The (110) surface of Sc₆S₅ in C2/m, no. 12 (slab thickness = 15.5 Å) was studied in r²SCAN+D3(BJ), where its work function equals 2.9 eV.

Within MS-PBEl, a (110) film of CaScZnGa (about 7 Å thick, with La for the outermost Ca) is found to have a work function of 3.2 eV.

Within optPBE-vdW, the (101̄0) surface of iron diboride (FeB₂) in P6₃/mmc, no. 194 (slab thickness = 7.2 Å) is found to have a work function of 4.8 eV.

The (110) surface of Ir4Ni5 in I4/mmm (11.0 Å film) was studied in HSE06, where its work function equals 5.2 eV.

Within r²SCAN, the (100) surface of NbMo4 in I4/m (10.6 Å film) is found to have a work function of 4.2 eV.

Within r²SCAN+SOC, the (001) surface of Ta₂MoGe₂Si₄ in C2, no. 5 (slab thickness = 6.6 Å) is found to have a work function of 4.1 eV.

Within GGA-PBEsol, the (001) surface of VPt₅Ni₆ in Immm, no. 71 (slab thickness = 16.9 Å) is found to have a work function of 5.3 eV.

The (110) surface of MgLaYAl in F4̄3m, no. 216 (slab thickness = 7.9 Å) was studied in GGA-PBEsol, where its work function equals 3.5 eV.